Formula	System	Functional	Result
gaseous CrCpF	name: (cyclopentadienyl)fluorochromium	ωB97M-V//ωB97X-D3(BJ)	Cr 3d character of the vertically ionized orbital 52 %; C 2p character of the vertically ionized orbital 38 %; F 2p character of the vertically ionized orbital 6 %; root-mean-square (RMS) radius of the orbital from which the electron is removed in vertical ionization 1.6 angstrom
gaseous Cr(C2H4)(CO)4	name: tetracarbonyl(ethylene)chromium	ωB97M-V//ωB97X-D3(BJ)	Cr 3d character of the vertically ionized orbital 69 %; O 2p character of the vertically ionized orbital 15 %; C 2p character of the vertically ionized orbital 12 %; root-mean-square (RMS) radius of the orbital from which the electron is removed in vertical ionization 1.5 angstrom